DFT results

Q: What does r²SCAN ΔSCF give for an O atom (neighbours Ga at 1.82 Å (which has 4 O), Zn at 1.87 Å (3 O), Zn at 1.90 Å (4 O); 2.38 Å from the defect) at an O vacancy holding two H (charge 0; as two H on metals; the missing O was bonded to 1 Ga and 3 Zn; nearest metals Zn at 1.7 Å, Zn at 2.0 Å, Ga at 2.3 Å, Zn at 2.9 Å and Ga at 3.2 Å) in amorphous oxide with a metal composition of In:Ga:Zn = 1:3:2 (remark: not checked against measurements; a learned potential made the glass)?
A: The O 1s XPS binding energy shift vs. the mean over O atoms in the defect-free film is -1.13 eV.

Q: What does r²SCAN on HSE06 geometries give for a S substitutional ($\mathrm{S_{Si}}$) in Si (charge +1, spin 1/2, about Td symmetry, nucleus: Si with 3 Si at 2.34 Å and 1 S at 2.44 Å, with the most spin, mean of 4 alike)?
A: The N↑ − N↓ in the atom's Voronoi cell is 0.114 electrons.

Task: estimate the rev-vdW-DF2 result for N$_2$O/Mo(110) with 2.3 acac nm⁻² preadsorbed (1.75 nm² cell, acac: acetylacetonate) (remark: the layer rearranges into a higher form than its reference, and a lower one may exist; an adsorbed state may be short-lived; it may split as it lands; the layer has a lower arrangement that the search missed).
Answer: Bader charge on the adsorbate (net) -1.68 e, adsorption-induced work function change 0.10 eV and ω$_{max}$ of the adsorbate (harmonic) 992 cm-1

Task: estimate the r2SCAN result for the Sn-vacancy pair ($\mathrm{Sn_{In}}$–$\mathrm{v_{Zn}}$) in InGaZnO$_4$ (space group P2/m, no. 10) (cation-ordered model, 6-fold O-coordinated In site, mean neighbour distance 2.19 Å, spin moment 1 μB at charge 0 and 0 μB at charge -1) (remark: one charge is never the lowest (negative U); such values missed their lab check).
Answer: 1D effective phonon energy ħΩ, charge 0, 0/-1 CCD 26 meV, Franck–Condon energy E$_{FC}$ in final charge state -1, from the ground-state geometry of initial charge state 0 0.42 eV, HR factor, q = -1, starting at the q = 0 geometry 9.0, 1D effective phonon energy ħΩ, charge -1, 0/-1 CCD 31 meV and emission bandwidth at 0 K for electron capture by a center of charge 0 0.37 eV

Task: estimate the r²SCAN+rVV10 result for the etch step (*N)2(*NH)SiCl + HF(g) + NH3(g) → (*N)2SiClF + *NH2 + NH3(g) (HF breaking the Si-N back bond (to *NH), with NH3 as the proton's relay) on β-Si$_3$N$_4$(0001) surface with 6.0 Cl atoms and 6.0 NH groups per nm² (1.50 nm² surface cell).
Answer: ZPE contribution to E$_{coads}$ of both molecules before reaction 0.16 eV

Task: estimate the PBEsol result for rutile TiO2 with 1 Sr for Ti and 2 Ta for Ti in 16 formula units (lowest arrangement found, stress-free, space group P1, the ideal rutile cell's axes a ≤ b, single domain at 0 K and fixed strain) (remark: the same calculation in r2SCAN+rVV10 missed its lab check; the rutile cell can't hold a distortion that may lower it; the field probably drives it into or near another form; the cell is polar, so this may be a frozen ferroelectric's response; undoped rutile TiO2 comes out much too soft).
Answer: large-signal permittivity along c over ±1 MV/cm 246, field-induced polarization at 1 MV/cm along c (stiffer field polarity) 16.57 μC/cm2, charged energy density at 1 MV/cm along c, in the less polarisable sense 7.95 J/cm³, P$_{ind}$ (1 MV/cm, c axis, softer polarity) 26.80 μC/cm2 and W$_{st}$ at 1 MV/cm (field along the softer of ±c) 15.96 J/cm³

Task: estimate the r²SCAN+rVV10 result for one F atom on free-standing graphene with a six-atom hole (one ring) whose 6 rim atoms are replaced by O (remark: an electronic state is unsure).
Answer: zero-point-energy correction to the through-sheet barrier measured from the adsorption minimum -0.05 eV

Task: estimate the r²SCAN+rVV10//rev-vdW-DF2 result for CH$_3$CHCH$_2$* → CH$_2$CHCH$_2$* + H* on Si-terminated IrSi(011) (b < a < c) with 15.3 Si nm⁻² preadsorbed (surface cell area 1.57 nm²) (remark: the same calculation in rev-vdW-DF2 missed its lab check on clean surfaces' barriers; the surface itself rearranges; an adsorbed state may be short-lived; the barrier may be too high, as the path starts above the reactants' lowest state; the layer is metastable).
Answer: reverse activation energy relative to the separately adsorbed products 1.90 eV

Task: estimate the rev-vdW-DF2 result for the reaction Al(CH3)2Cl* → Al(CH3)Cl* + CH3* on Al-terminated γ-TiAl(110) precovered with 4.4 N(CH3)2 per nm² (surface cell area 1.37 nm²) (remark: this method missed its lab check on clean surfaces' barriers).
Answer: activation energy from the adsorbed reactant 1.08 eV and transition-state energy relative to the gas-phase reactant 0.58 eV

Task: estimate the r2SCAN result for a H interstitial defect ($\mathrm{H_{i}}$) in theta-Al$_2$O$_3$ (total magnetization (μB): 0 for q = +1, 1 for q = 0) (remark: one charge is never the lowest (negative U); such values missed their lab check).
Answer: Franck–Condon energy E$_{FC}$ in final charge state +1, from the ground-state geometry of initial charge state 0 3.98 eV, HR factor, q = +1, starting at the q = 0 geometry 30, 1D effective phonon energy ħΩ, charge +1, +1/0 CCD 136 meV and 1D effective phonon energy ħΩ, charge 0, +1/0 CCD 73 meV

Task: estimate the ωB97M-V/SMD//B3LYP-D4 result for the H$_2$O$_2$-induced oxidation in water of the In–As linkage in an In(OH)$_2$(H$_2$O)–AsH$_2$ cluster representing InAs (multistep oxidation, 1 extra explicit water, 1 M etchant) (remark: this method missed its lab check; probably too high, as this functional overestimates saddles with a long O-O bond; includes the metal's uptake of water; the metal may hold too few waters).
Answer: electronic energy of the first transition state relative to the separated reactants (As-O forms and O-O breaks) 84.3 kJ/mol

Task: estimate the HISS result for O_i near the interface between amorphous Al$_2$O$_3$ and β-Ga$_2$O$_3$(-201) (3.1 Å into the amorphous Al2O3 from interface 1, bonded to 2 Al + 1 O at charge +2, bonded to 3 Al at charge -2, Fermi level at the VBM of β-Ga2O3, against O2 molecules) (remark: one site in one model; not checked against measurements).
Answer: ΔE$_f$, charge state 0 1.28 eV and ΔE$_f$, charge state -2 8.43 eV

Q: What does r²SCAN+rVV10 give for a 5-atom Co cluster on hydroxylated monoclinic HfO2(-111), with 2.3 terminal OH and 2.3 bridging OH per nm² (unreacted with the surface) (remark: this method missed its lab check)?
A: The energy of the non-flat (heaped or upright) geometry referenced to the flat-lying geometry is 0.28 eV.

Q: What does LDA on r²SCAN+rVV10 geometries give for a short-circuited metal/ferroelectric/metal stack of wurtzite Al$_{0.67}$Sc$_{0.33}$N (0001) on Pt(111), topped by Au(111) (8 cation planes thick, ordered alloy with zigzag chains of the rarer cation, fcc Pt and fcc Au strained to fit the film, abrupt single-domain model, polarized away from the top interface) (remark: the same calculation in HSE06 missed its lab check)?
A: The electron injection barrier at the electrode from which the polarization points away is 1.90 eV, the electron SBH at the interface on the head side of the polarization vector is 1.73 eV, the E$_F$ − E$_V$ at the interface that the polarisation points away from is 0.81 eV and the p-type Schottky barrier with polarisation pointing towards the interface is 0.98 eV.

Task: estimate the HSE06 result for interstitial Au in CuAu-I ordered InGaAs2 (space group P-4m2) (an ordered alloy, in the lowest form on its migration path) (remark: a rival form or path lies close; not checked against measurements).
Answer: relaxation volume of the defect with charge +1, electron chemical potential at the VBM 32.0 Å^3 and V$_{rel}$ (q = +1, E$_F$ = CBM) 48.6 Å^3

Task: estimate the r2SCAN result for FeAl (space group Pm-3m, no. 221) (under uniaxial tension along [110], all other stress components relaxed) (remark: a lower, probably false magnetic state was set aside; run without spin, though a magnetic state lies lower at the highest stress; past the first instability in r2SCAN).
Answer: true tensile stress at 7.5% strain 20.3 GPa, true tensile stress at 10% strain 25.7 GPa, true tensile stress at 12.5% strain 30.3 GPa, true tensile stress at 15% strain 34.1 GPa, true tensile stress at 17.5% strain 37.0 GPa and true tensile stress at 20% strain 39.2 GPa

Q: What does HSE06 on r²SCAN geometries give for an O atom (bonded to 4 Ga; 2.88 Å from the defect) at interstitial H (charge -1; as a hydroxyl; nearest metals Ga at 2.5 Å, Ga at 2.5 Å, Ga at 2.7 Å, Ga at 2.9 Å and Ga at 3.1 Å) in amorphous Ga2O3 (remark: such values missed their lab check; a learned potential made the glass; metals trap two of the electrons)?
A: The C_Q(¹⁷O) is -1.27 MHz.

Task: estimate the ωB97M-V/SMD//B3LYP-D4 result for aqueous Si-N scission of Si(OH)$_3$-N(SiH$_3$)$_2$ (SiN cluster model) by 2 HF (with 3 extra water molecules treated explicitly, 1 mol L⁻¹ preassembled etchant, via an associative pathway) (remark: this method missed its lab check).
Answer: Gibbs free energy change from the separated reactants to the product complex at 25 °C -24.4 kJ/mol

Task: estimate the RPBE ΔSCF on r²SCAN+rVV10 geometries result for a Cl atom (in Cl4W; bonded to W, and to Co of the surface; one of 3 alike) of the adsorbed product of the step WCl5 → WCl4* + Cl* on bare Co(0001) (coverage 1.19 per nm²) (remark: not checked against measurements; the program warned about the relaxation's electronic state; the product may have lower forms).
Answer: Cl 2p3/2 binding energy shift relative to Cl bonded to H in gas-phase HCl (work function of the adsorbate-free surface added) -3.90 eV

Q: What does optB88-vdW//rev-vdW-DF2 give for the reaction Ta(NH2)Cp2* → Ta(NH2)(Cp)* + (Cp)* on N-terminated ε-TaN(10-11) (remark: this method puts whole depositions too far uphill)?
A: The ΔE$_r$ (each adsorbed species calculated separately) is -0.87 eV.

Task: estimate the RPBE//r²SCAN+rVV10 result for the reaction Ca* + 2 F* + 2 H2(g) → Ca vacancy + CaH2(g) + 2 HF(g) at a top Ca atom (originally bonded to 7 F) on CaF$_2$(111) facet (1.52 nm² surface cell) (remark: r2SCAN+rVV10 missed its lab check on which materials etch).
Answer: ΔE$_{rxn}$ per atom removed (overall reaction) 9.21 eV

Q: What does r2SCAN give for C on La's site in hexagonal La2O3 (space group P-3m1) (charge +1, at a 4-fold site of O, 4-fold site of O and a 4-fold site of O, C1 symmetry, local vibrational mode: the highest of 6) (remark: the structure may be metastable in r2SCAN)?
A: The fraction of the mode's kinetic energy localized on the defect's C atom is 0.75, the fractional contribution to the mode's kinetic energy from the larger contributor of 2 oxygen atoms 1.30 Å from the defect's carbon is 0.14, the KE(O)/KE(mode) for O at 1.30 Å from defect C (lower ratio of 2 such atoms) is 0.10 and the angle of the mode eigenvector to the crystallographic c axis at the defect's carbon atom is 90 degrees.

Q: What does rev-vdW-DF2 give for Ir(hfac)(CO)$_2$* → Ir(hfac)(CO)* + CO* on Ir(211) + 7.7 O/nm² (1.82 nm² cell, hfac: hexafluoroacetylacetonate) (remark: the barrier may be far too high, as the path may not begin at the reactant's lowest pose)?
A: The d(Ir–C) at the transition state for the bond being cleaved is 2.23 angstrom, the abs(ν$_{imag}$) at the TS, rigid slab is 81 cm-1, the net QTAIM charge on the adsorbate in the transition state is -0.05 e and the ZPE correction to the forward barrier is -0.04 eV.

Q: What does PW6B95-D3(BJ)//ωB97X-D3(BJ) give for the product complex of the gas-phase protolysis Rh(MeCp)(chd) + HBr → Rh(chd)Br + MeCpH (singlet; MeCpH: 1-methylcyclopentadiene, chd: 1,3-cyclohexadiene) (remark: not checked against measurements)?
A: The enthalpy relative to the separated reactants at 298 K is -33.5 kJ/mol.

Q: What does HSE06 give for a Ga vacancy near the interface of SiO$_2$ on the polar faces of Al$_{0.25}$Ga$_{0.75}$N (0.8 Å into the Al0.25Ga0.75N from interface 1, the metal face, (0001), of Al0.25Ga0.75N against SiO2, at a site bonded to 3 N + 1 O, Fermi level at the VBM of Al0.25Ga0.75N, against α-Ga) (remark: one site in one model; the defect moves or rebonds away from this site; includes a wider rearrangement of the stack; not converged with the cell's size; a hybrid's energy for a metal is a doubtful reference; not checked against measurements)?
A: The ΔE$_f$, charge state +4 is 0.74 eV and the ΔE$_f$, charge state +3 is 0.46 eV.

Task: estimate the PBEsol result for the band of the skeletal bend at CH bonded to two C and O (mixed with the skeletal bend at Hf bonded to five O; rock of CH3 bonded to C; the higher in wavenumber of 2 such; 4 modes per cell) at the reacting site after the step O-H* + Hf(OiPr)4 → O-Hf(OiPr)3* + iPrOH on hydroxylated α-cristobalite SiO$_2$(101) (single silanols, 4.9 OH/nm²) (cell area 1.6 nm²) (remark: such values missed their lab check in r2SCAN+rVV10; another conformer than in r2SCAN+rVV10; the product may have lower forms).
Answer: intensity-weighted band centre (harmonic) 441 cm-1

Task: estimate the LAK on r²SCAN geometries result for an O atom (bonded to 2 In and 2 Zn; 3.05 Å from the defect) at an O vacancy holding two H (charge 0; as two H on metals; the missing O was bonded to 1 Ga and 3 Zn; nearest metals Zn at 1.9 Å, Zn at 2.0 Å, Zn at 2.5 Å, Ga at 3.2 Å and Zn at 3.3 Å) in amorphous In-Ga-Zn oxide (In:Ga:Zn = 2:1:3) (remark: such values missed their lab check; a learned potential made the glass).
Answer: C_Q(¹⁷O) 2.67 MHz

Q: What does ωB97M(2) with measured sublimation enthalpies and rev-vdW-DF2's formation energy of the solid give for the reaction Ti(CH3CH(CH3)O)4(g) + 9/2 [AlH(CH3)2]2(g) → Al3Ti(s) + 6 AlH2(CH3)(g) + 4 CH3C(CH3)O(g) + 4 CH3CHCH2(g) + 13/2 H2(g) (remark: the same calculation in ωB97M-V missed its lab check)?
A: The ΔH$_{rxn}$(298 K) is 16.37 eV.

Task: estimate the LAK ΔSCF on r²SCAN geometries result for a metal with a share of the trapped electrons at an O vacancy holding one H (charge -1; with two electrons trapped on metals) in amorphous oxide with a metal composition of In:Ga:Zn = 1:1:2 (remark: not checked against measurements; a learned potential made the glass; most sites may ionize in a larger cell; some sites include a lasting rearrangement of the glass; most sites are probably less stable than at charge +1).
Answer: site-to-site variation (1σ) in the Zn 2p core-level shift across the 14 sites where the atom in question is Zn 0.28 eV

Q: What does r2SCAN give for InN (space group P63mc) (wurtzite structure, in shear on (0001) along [1-100], other stresses relaxed)?
A: The volume strain ε$_V$ under 1.4% applied shear strain is 0.0 %, the volume strain ε$_V$ under 3.5% applied shear strain is 0.0 %, the volume strain ε$_V$ under 7% applied shear strain is -0.1 %, the volume strain ε$_V$ under 10.5% applied shear strain is -0.4 %, the volume strain ε$_V$ under 14% applied shear strain is -0.7 % and the volume strain ε$_V$ under 17.5% applied shear strain is -1.1 %.

Task: estimate the r²SCAN+rVV10 result for a single W adatom at a B step (with a triangular microfacet) of Al(111) (remark: this method missed its lab check on barriers; the adatom is metastable, as it's lower once it enters or rearranges the surface; it may sink or react before it hops; the adatom is partly embedded, or the surface buckles under it).
Answer: barrier to adatom hopping along the ascending step edge, on the lower terrace side 0.352 eV

Task: estimate the r²SCAN+rVV10 result for SiMe3Cl adsorbed on graphite(0001) (coverage 0.77 per nm², intact).
Answer: closest-contact distance between adsorbate H and surface C atoms not bonded to each other 2.74 angstrom